{"compound": "the gas-phase addition WOF4 + SiH4 → W(SiH3)(OH)F4", "method": "CCSD(T)//ωB97X-D3(BJ)", "remark": "not checked against measurements", "298 K reaction enthalpy [kJ/mol]": 130.1}
{"compound": "gas-phase reaction SnMe3(NEtMe) → SnHMe3 + MeN=CHMe", "method": "ωB97M-V//PBE0-D3(BJ)", "remark": "not checked against measurements", "ΔH_298K for the reaction [kJ/mol]": 71.6, "G(products) − G(reactants) at 298 K and 1 bar [kJ/mol]": 22, "G(products) − G(reactants) at 500 K and 1 bar [kJ/mol]": -14, "G(products) − G(reactants) at 700 K and 1 bar [kJ/mol]": -49}
{"compound": "gas-phase reaction PBr3 + H2O → PBr2(OH) + HBr", "method": "ωB97M-V//PBE0-D3(BJ)", "remark": "not checked against measurements", "ΔH_298K for the reaction [kJ/mol]": -19.7, "G(products) − G(reactants) at 298 K and 1 bar [kJ/mol]": -20, "G(products) − G(reactants) at 500 K and 1 bar [kJ/mol]": -21, "G(products) − G(reactants) at 700 K and 1 bar [kJ/mol]": -23}
{"compound": "gas-phase reaction CH2CHCHCHCCH → CH2CHCHCCCH + H", "method": "rev-vdW-DF2//PBE0-D3(BJ)", "remark": "not checked against measurements", "ΔH_298K of reaction [kJ/mol]": 400.2}